Simulation summary

Hf2Ta2O9 in C2/c, temperature: 300, grain: 20
functional: HSE
lattice thermal conductivity along the most conductive direction at room temperature from the Boltzmann transport equation with HSE06: 9.20 W/(m·K)
direction-averaged LTC in the isotopically pure limit at room temperature (phonon BTE at the HSE06 level): 7.45 W/(m·K)
4ph share of the total scattering rate of heat-carrying phonons at room temperature (HSE06 phonon BTE): 5.0 %
phonon mean-free-path at a normalised accumulated thermal conductivity of 0.5 at room temperature (Peierls–Boltzmann equation, HSE06): 49.5 nm
BTE-calculated a-axis lattice thermal conductivity κ_L at room temperature at the HSE06 level: 5.81 W/(m·K)
bb component of the lattice thermal conductivity tensor at room temperature (BTE with HSE06 force constants): 7.35 W/(m·K)